Computed values

- GeO<sub>2</sub>/Ge(001) stack, Ge atom (bonded to 1 H at 1.51 Å, 1 O at 1.78 Å and 2 Ge at 2.41 to 2.42 Å; bonded to the added H; 1.0 Å into the Ge from the interface) at interstitial H (charge -1; 0.1 Å into the amorphous GeO2 from the interface) in a stack: r2SCAN ΔSCF on HSE06 geometries (remark: atoms' shifts narrowly missed their lab check; one small model of the interface; includes a wider rearrangement of the stack; atoms move off their sites) Ge 2p core-level shift relative to the same atom in the defect-free structure -0.79 eV
- diamond-cubic Ge, substitutional Sb paired with substitutional Sn, at the measured lattice, charge +1, atom: Ge with 3 Ge at 2.44 to 2.45 Å and 1 Sb at 2.61 Å, 2.6 Å from the defect: HSE06 ΔSCF on r2SCAN geometries (remark: such values missed their lab check; one k-point can split like atoms by about 0.3 eV) Ge 2p core-level binding energy shift from the defect-free crystal 0.44 eV
- pseudomorphic Si<sub>0.5</sub>Ge<sub>0.5</sub> layer on the Si(001) substrate, Ge atom (bonded to 2 Si at 2.38 to 2.40 Å and 2 Ge at 2.42 to 2.45 Å; 3.8 Å from the defect's centre; 2.1 Å into the Si0.5Ge0.5 from the interface) at a Ge vacancy (charge -1; spin moment 1 μB; 4.9 Å into the Si0.5Ge0.5 from the interface) in a stack: r2SCAN ΔSCF on HSE06 geometries (remark: atoms' shifts narrowly missed their lab check; one small model of the interface; the mean of any spin-split line) Ge 2p core-level shift relative to the same atom in the defect-free structure -0.29 eV
- SiO2 on Si0.75Ge0.25(001) strained to Si, Ge atom (bonded to 4 Si at 2.39 to 2.53 Å; 2.3 Å from the defect's centre; 0.5 Å into the Si0.75Ge0.25 from the interface) at a Ge vacancy (charge 0; 2.1 Å into the Si0.75Ge0.25 from the interface) in a stack: PBEsol ΔSCF on HSE06 geometries (remark: atoms' shifts narrowly missed their lab check; one small model of the interface; the alloy is an ordered stand-in) Ge 2p core-level shift relative to the mean binding energy inside defect-free Si<sub>0.75</sub>Ge<sub>0.25</sub> -0.09 eV, initial-state Ge 2p CLS vs. the mean line of the defect-free Si<sub>0.75</sub>Ge<sub>0.25</sub> interior -0.20 eV, final-state shift ΔE<sub>fin</sub>(Ge 2p) relative to the defect-free Si<sub>0.75</sub>Ge<sub>0.25</sub> interior mean 0.11 eV